Computed values

[HSE06 on r2SCAN geometries] low-density amorphous InGaZnO4 (5.24 g/cm³), Ga atom (bonded to 4 O at 1.81 to 1.86 Å), defect-free, quenched sample 7 (remark: such values missed their lab check; a learned potential made the glass): NQCC C_Q for Ga-71 = 11.9 MHz